Simulation summary

When the reaction [C4H9O3P]H* + HfCl4 → [C4H9O3P]HfCl3* + HCl at a full inhibitor layer of butylphosphonic acid (bound by BuPO3H2 + OH* → PC4H10O3* + H2O; 5.4 per nm²) on a-Al<sub>2</sub>O<sub>3</sub> with a surface OH coverage of 7.2 per nm² (1.11 nm² cell) is calculated with r2SCAN+rVV10 (remark: not checked against measurements; from a constrained structure, not a true saddle; one patch of a glass that a learned potential made; the reference layer relaxed to a lower form; the slab has a lower form; the top may be a constrained point on the way into the layer), the ΔE‡ relative to the separated reactants is 0.39 eV.
We ran ωB97M-V//ωB97X-D3(BJ) on gaseous Hf(OtBu)2 (name: bis(tert-butoxo)hafnium) and found that its ground-state 2S + 1 value is 1.
We ran DFT (r2SCAN) on the 13 O atoms (those within 4 Å of the defect) at an O vacancy (charge 0; the missing O was bonded to 2 In and 1 Ga; nearest metals In at 1.6 Å, In at 1.8 Å, In at 2.7 Å, Ga at 2.8 Å and Ga at 3.4 Å) in amorphous phase of In-Ga-Zn-O with 2:1:1 cation stoichiometry (remark: not checked against measurements; a learned potential made the glass) and found that its average O 1s XPS binding-energy shift (initial-state approximation, referenced to the same atoms without the defect) is 0.04 eV.
When an O atom (of a hydroxyl; neighbours Zn at 1.99 Å (which has 4 O), In at 2.16 Å (6 O), Ga at 2.30 Å (5 O); H at 0.973 Å; 0.97 Å from the defect) at interstitial H (charge +1; as a hydroxyl; nearest metals Zn at 2.5 Å, In at 2.7 Å, Ga at 2.8 Å, Ga at 3.0 Å and In at 3.1 Å) in amorphous phase of In-Ga-Zn-O with 3:1:2 cation stoichiometry is calculated with HSE06 ΔSCF on r2SCAN geometries (remark: a learned potential made the glass; the structure isn't a minimum in HSE06; without the cell's charged background, about 0.2 eV higher per unit of positive charge), the O 1s binding energy relative to the average for oxygen in the defect-free film is 1.80 eV.
When H on N's site in wurtzite AlN in P63mc (charge +2, no free-carrier scattering, averaged over directions) is calculated with HSE06 (partly with r2SCAN force constants) + T-matrix and Boltzmann transport (remark: the same calculation in r2SCAN missed its lab check on dopants that give free carriers; the defect's scattering is probably a little low), the κ<sub>L</sub> at 300 K with 1 × 10¹⁷ defects/cm³ is 339 W/(m K), the κ<sub>L</sub> at 300 K with 1 × 10¹⁸ defects/cm³ is 333 W/(m K), the κ<sub>ph</sub> (T = 300 K, n<sub>def</sub> = 1 × 10¹⁹ cm⁻³) is 286 W/(m K), the lattice thermal conductivity at 300 K for a defect concentration of 1 × 10²⁰ cm⁻³ is 162 W/(m K) and the phonon heat conductivity for 1 × 10²¹ defects per cubic centimeter at 300 K is 63.1 W/(m K).
We ran DFT (PBEsol) on O randomly substituted for N in zirconium nitride in Fm-3m (2.9 per 100 lattice sites, or 6% of the N sites) and found that its r.m.s. atomic displacement √⟨u²⟩ relative to the lattice sites is 0.03 angstrom and its largest principal strain against the perfect crystal at equal volume (in any cell, uncertain by up to 2 points) is 0.3 %.
When an inhibitor layer of butanoic acid (bound by nPrCOOH + NH2* → C4H7O2* + NH3) on a-Si<sub>3</sub>N<sub>4</sub> surface bearing 4.3 NH<sub>2</sub> groups and 4.3 NH groups per nm² (1.16 nm² cell) is calculated with ωB97M-V//r2SCAN+rVV10 (remark: r2SCAN+rVV10 missed its lab check on layers' densities and losses; one patch of a glass that a learned potential made; the slab has a lower form), the saturation coverage θ<sub>sat</sub> (filled until no sites remain or further molecules gain over 0.6 eV less than the first) is 4.3 molecules per nm².
When the 14 O atoms (those within 4 Å of the defect) at an O vacancy holding one H (charge -1; as H on metal; the missing O was bonded to 4 In; nearest metals In at 1.9 Å, In at 2.2 Å, In at 2.3 Å, In at 2.7 Å and Zn at 2.9 Å) in In-Zn-O in the amorphous phase (In:Zn at. ratio 1:2) is calculated with DFT (r2SCAN) (remark: not checked against measurements; a learned potential made the glass; it may ionize in a larger cell; metals trap two of the electrons, and in HSE06 such forms are almost never as stable as charge +1; without the cell's charged background, about 0.2 eV higher per unit of positive charge), the average O 1s XPS binding-energy shift (initial-state approximation, referenced to the same atoms without the defect) is -0.11 eV.
When a Mg interstitial in 4H-silicon carbide (4H polytype, charge +2, no free-carrier scattering, 1e20 defects/cm³, averaged over directions) is calculated with PBEsol (partly with r2SCAN force constants) + T-matrix and Boltzmann transport (remark: the same calculation in r2SCAN missed its lab check on dopants that give free carriers; the defect's scattering is probably a little low; from a small supercell, whose images affect the defect strongly), the κ<sub>lat</sub> at 300 K with boundary scattering (L = 20 nm) is 23.2 W/(m K), the κ<sub>lat</sub> at 300 K with boundary scattering (L = 100 nm) is 52.4 W/(m K) and the κ<sub>lat</sub> at 300 K with boundary scattering (L = 1000 nm) is 124 W/(m K).
We ran optB88-vdW//r2SCAN+rVV10 on the reaction O-H* + WCl5 → O-WCl4* + HCl on a-HfO<sub>2</sub> with a surface OH coverage of 6.7 per nm² (1.19 nm² cell) (remark: r2SCAN+rVV10 missed its lab check on barriers; a higher saddle may lie on the way; includes a rearrangement of the surface; one patch of a glass that a learned potential made; other bonds change too; the saddle may be that of another motion) and found that its activation barrier from the adsorbed state is 0.81 eV.
When an O atom (bonded to 1 In, 1 Ga and 2 Zn; to 1 In, 1 Ga and 1 Zn without the defect; 3.08 Å from the defect) at an O vacancy holding two H (charge 0; as two H on metals; the missing O was bonded to 2 In, 1 Ga and 1 Zn; nearest metals Zn at 1.9 Å, In at 2.2 Å, Ga at 2.3 Å, In at 2.6 Å and Zn at 3.1 Å) in amorphous phase of In-Ga-Zn-O with 2:1:2 cation stoichiometry is calculated with HSE06 on r2SCAN geometries (remark: such values missed their lab check; a learned potential made the glass; includes a lasting rearrangement of the glass), the ¹⁷O quadrupole coupling constant (C_Q) is 3.40 MHz.
We ran ωB97M-V//ωB97X-D3(BJ) on the gas-phase dissociative electron attachment e⁻ + BMe2Et → BMe2⁻ + C2H5 (remark: not checked against measurements) and found that its 0 K thermochemical threshold energy is 4.26 eV.
We ran DFT (PBEsol) on ferroelectric orthorhombic (Pca2_1) Hf<sub>0.5</sub>Zr<sub>0.5</sub>O<sub>2</sub> with 1.56% uncompensated oxygen vacancies (per O site) ((001) film at 0% biaxial strain, one quasi-random Hf16Zr16O63 cell) (remark: not checked against measurements) and found that its mean static dielectric constant at fixed strain is 24.2, its κ along the surface normal of the film (static, fixed strain) is 24.6, its mean electronic dielectric constant is 5.55, its ε<sub>11</sub>^S (static, a = long axis) is 21.4, its ε<sub>b</sub> at fixed strain (static) is 26.6 and its static dielectric constant along the polar c axis at fixed strain is 24.6.
When a C interstitial in gallium phosphide is calculated with r2SCAN with HSE06 band edges (remark: a lower state may be missing; a charge may not be stable), the lowest thermodynamically stable charge state is -2 e.
We ran B3LYP-D4/C-PCM with no outer waters on Co(NH<sub>3</sub>)<sub>3</sub>(H<sub>2</sub>O)<sub>3</sub>²⁺ (aq) (octahedral, quartet) and found that its shortest bond length from Co to ammonia is 2.138 Å, its longest bond length from Co to ammonia is 2.152 Å, its min. Co–water bond length is 2.178 angstrom and its length of the longest cobalt–water bond is 2.198 angstrom.
When the gas-phase reaction SiCl(CH3)3 + SiF(OH)(OSiH3)2 → Si(CH3)3(OSiF(OSiH3)2) + HCl (second reactant: a molecular model of a silanol beside a fluoride; surface modeled: silica) is calculated with ωB97X-D3(BJ), the new Si–O bond length in the first product is 1.67 angstrom, the MBO of the newly formed Si–O bond in product 1 is 1.02, the first-product Hirshfeld net charge on the reaction-site Si is 0.46 e, the H–Cl internuclear separation for the new bond in the second-listed product is 1.28 angstrom and the H–Cl Mayer bond order in the second product (new bond) is 0.99.
When AlMe2Cl adsorbed on Si0.5Ge0.5(100)-(2×1), with one H on each dimer atom (coverage 0.82 per nm², intact) is calculated with ωB97M-V//r2SCAN+rVV10 (remark: not checked against measurements; one random arrangement of the alloy; counts from the monomer, though the vapour can be largely dimers), the electronic adsorption energy ΔE<sub>ads</sub>, exothermic negative is -0.70 eV.
When a single Cu adatom on Co(0001) with 0.25 ML Bi substituted into the top layer is calculated with transition-state theory on RPBE (remark: not checked against measurements; the adatom is metastable, as it's lower once it enters or rearranges the surface; the added element's arrangement is assumed; the prefactor is assumed, and may be tenfold off), the single-path rate of place exchange between adatom and surface atom at 25 °C is 9.8 s⁻¹, the single-path rate of place exchange between adatom and surface atom at 100 °C is 1800 s⁻¹, the single-path rate of place exchange between adatom and surface atom at 250 °C is 710000 s⁻¹ and the single-path rate of place exchange between adatom and surface atom at 400 °C is 1.9e+07 s⁻¹.
We ran scalar-relativistic LDA on the isolated neutral P–Ni diatomic system (lowest electronic state found, relative to the separate atoms) (remark: not checked against measurements) and found that its interatomic potential at 1.8 Å is -3.984 eV.
We ran optB88-vdW//rev-vdW-DF2 on the C<sub>6</sub>H<sub>6</sub>/Ir(211) adsorption system (remark: the same calculation in rev-vdW-DF2 missed its lab check on binding energies) and found that its Gibbs adsorption energy within the harmonic approximation at 200 °C and 10 Pa is -1.15 eV, its Gibbs adsorption energy within the harmonic approximation at 300 °C and 10 Pa is -0.88 eV and its Gibbs adsorption energy within the harmonic approximation at 400 °C and 10 Pa is -0.61 eV.
We ran r2SCAN+rVV10 on the ligand transfer F* + AlH(CH3)2 → H* + AlF(CH3)2, which hands H to the added Al atom (originally bonded to 5 F) on α-AlF<sub>3</sub> (01-12) surface with one additional AlF<sub>3</sub> unit on it (1.92 nm² cell) and found that its zero-point energy change upon adsorption prior to reaction is 0.12 eV and its ZPE correction to the reaction energy (separated reactants → separated products) is 0.03 eV.
When the gas-phase ligand exchange NiCp2 + AlH3 → NiHCp + AlH2Cp is calculated with ωB97X-D3(BJ), the length of the reacting Ni–C bond in the first reactant is 2.19 angstrom, the Mayer's bond order for the reacting nickel-carbon bond in the first-listed reactant is 1.87, the Hirshfeld stockholder charge of the first reactant's nickel atom is 0.23 e, the reacting Al-H bond distance in reactant 2 is 1.59 angstrom, the Mayer bond order of the reacting Al-H bond in the second reactant is 0.95 and the Hirshfeld charge at the Al center of the second reactant is 0.49 e.
We ran rev-vdW-DF2//r2SCAN+rVV10 on aniline adsorbed on Ru(0001), with a full layer of H in fcc hollows (1.01 nm² cell) (remark: not checked against measurements) and found that its adsorption energy for molecular (undissociated) adsorption, negative if favorable is -0.68 eV.
We ran CCSD(T)//ωB97X-D3(BJ) on the gas-phase dissociation SiHI2 → SiHI + I (remark: not checked against measurements) and found that its BDE at 0 K is 1.81 eV.
We ran LAK + Boltzmann transport with a constant mean free path on B<sub>13</sub>C<sub>2</sub> in R-3m (r2SCAN structure) (remark: not checked against measurements) and found that its transverse ordinary magnetoresistance Δρ/ρ<sub>0</sub> (three-axis mean, B × mean free path = 100 T·nm) is 0.75 %, its transverse ordinary magnetoresistance Δρ/ρ<sub>0</sub> (three-axis mean, B × mean free path = 1000 T·nm) is 28 %, its relative resistivity change from orbital motion in a longitudinal magnetic field, averaged over three axes at Bℓ = 100 T nm is 0.45 % and its relative resistivity change from orbital motion in a longitudinal magnetic field, averaged over three axes at Bℓ = 1000 T nm is 17 %.
We ran HSE06 on r2SCAN geometries on a Zn atom (bonded to 4 O; 2.56 Å from the defect) at interstitial H (charge +1; as a hydroxyl; nearest metals Ga at 2.5 Å, Zn at 2.6 Å, Zn at 2.6 Å, Zn at 2.7 Å and Zn at 2.7 Å) in amorphous phase of In-Ga-Zn-O with 1:3:2 cation stoichiometry (remark: such values missed their lab check; a learned potential made the glass; the sign means little, as η is near 1) and found that its ⁶⁷Zn quadrupole coupling C_Q (eQV_zz/h) is 25.3 MHz.
We ran r2SCAN+rVV10 with spin–orbit coupling on Ag on W's site in free-standing monolayer 2H-WS2 (remark: such values missed their lab check) and found that its E(+/0) - E<sub>VBM</sub> is 0.08 eV, its E<sub>CBM</sub> - E(+/0) is 1.63 eV, its position of the +1/0 defect transition level relative to E<sub>vac</sub> is -5.65 eV, its E(0/-) - E<sub>VBM</sub> is 1.09 eV, its E<sub>CBM</sub> - E(0/-) is 0.62 eV and its position of the 0/-1 defect transition level relative to E<sub>vac</sub> is -4.63 eV.
We ran r2SCAN-D4/SMD//B3LYP-D4 on the aqueous oxidation of the Si-Ge bond of SiH(GeH3)(OH)-GeH3 (a cluster model of SiGe) by H2O2 (3 further explicit waters, etchant at 1 mol/L, multistep oxidation) (remark: this method missed its lab check; the change with temperature is unreliable; ωB97M-V's barriers for Ge and SiGe are far above those from measured etch rates) and found that its log10 of the pseudo-first-order Eyring rate constant per bond in s⁻¹ at 80 °C and 1 mol/L etchant is 2.2.
When an O vacancy near an interface of the HfO<sub>2</sub>/SiO<sub>2</sub>/Si(001) stack (0.2 Å into the Si from interface 4, the lower (001) face of Si against SiO2, at a site bonded to 2 Si, Fermi level at the VBM of Si, against O2 molecules) is calculated with hybrid DFT (HSE06) (remark: one site in one model; not checked against measurements), the formation energy, charge state 0 is 4.50 eV, the formation energy, charge state -1 is 7.14 eV and the formation energy, charge state -2 is 8.44 eV.
When an As atom occupying an O lattice site in α-tellurium dioxide is calculated with r2SCAN with HSE06 band edges (remark: a further charge may be stable; this method missed its lab check), the highest stable defect charge state is 3 e and the lowest thermodynamically stable charge state is -1 e.
When a vacancy of Si in alpha-quartz SiO2 in P3221 (charge -3, spin 1/2, about C1 symmetry, nucleus: O with 2 Si at 1.59 to 1.65 Å, 4.97 Å from the atom with the most spin) is calculated with r2SCAN on HSE06 geometries (remark: HSE06, which gave the structure, may spread the hole too far; in a test radical the isotropic part was over 25% off the all-electron value), the isotropic hyperfine interaction with the oxygen-17 nucleus is -14.7 MHz and the A<sub>dip</sub>(¹⁷O) (A∥ = A<sub>iso</sub> + 2A_dip) is -2.63 MHz.
We ran HSE06 on r2SCAN geometries on an H atom (of a hydroxyl; nearest O at 0.981 and 1.88 Å; its O has In at 2.12 Å (which has 5 O), In at 2.17 Å (5 O)) at interstitial H (charge -1; as a hydroxyl; nearest metals In at 2.5 Å, In at 2.6 Å, In at 2.8 Å, Zn at 2.8 Å and Ga at 3.0 Å) in amorphous phase of In-Ga-Zn-O with 1:1:2 cation stoichiometry (remark: such values missed their lab check, which had only other elements; a learned potential made the glass; metals trap two of the electrons, and in HSE06 such forms are almost never as stable as charge +1; includes a lasting rearrangement of the glass) and found that its ²H QCC (C_Q) is 0.245 MHz and its quadrupole asymmetry parameter η is 0.05.